DFT results

a C dangling bond (backed by three Si) near the interface of SiO2 on 4H-SiC(11-20) (0.9 Å into the 4H-SiC from interface 2) was studied in DFT-HSE06 (remark: one site in one model; this method failed its lab check), where its 0/-1 CTL referenced to the 4H-SiC VBM equals 1.94 eV, its depth of the 0/-1 charge transition level below the conduction band edge of 4H-SiC equals 1.20 eV, its thermodynamic charge-state transition energy (0/-1) measured from the valence band top of amorphous SiO₂ equals 4.05 eV and its CTL (0/-1) depth below the a-SiO₂ CBM equals 3.42 eV.